Computed values

- As4 Ba11 Se5 [No. 9]: DFT-r2SCAN mean atomic volume 36.5 A^3/atom
- KY4Th3As6Te2 [P2/m]: DFT-r2SCAN shear elastic modulus 40 GPa, modulus of elasticity in tension 100 GPa
- AuAlO2 [R-3m]: DFT-HSE06 calculated minimum direct band gap 2.71 eV
- Rh2 Y1 Zr1 [No. 225]: DFT-r2SCAN mean atomic volume 18.7 A^3/atom
- PbLa7GaAl7O24 [P1], (211) surface: DFT-r2SCAN surface energy per unit area 1.47 J m⁻²
- Ag2 Cs1 S3 Se1 V1 [No. 40]: DD-r2SCANH with spin-orbit coupling calculated band-gap energy 2.29 eV
- Ni7CrNb16O48 [C2]: r2SCAN+U mean atomic volume 11.2 A^3/atom
- LiScAg2 [Fm-3m], (110) surface: DFT-r2SCAN surface energy per unit area 1.00 J m⁻²
- Cu2MoO4 [R-3]: r2SCAN+U net magnetic moment μ 0.00 μB per atom
- B2 Ca1 O6 Sn1 [No. 148]: DFT-r2SCAN shear elastic modulus 64 GPa, modulus of elasticity in tension 165 GPa
- CsSc7Ir4Pt4Al3Te2 [Pmmm]: DFT-r2SCAN bulk modulus B0 67 GPa
- Na1 O3 Tc1 [No. 201]: DFT-r2SCAN enthalpy of formation -1.71 eV atom⁻¹